Formula; Symmetry; Functional; Total energy with respect to the I41md structure [meV per atom]
Al2S3; R-3, no. 148; PET-MAD-S 1.6+D3(BJ) (machine-learned potential); -28.05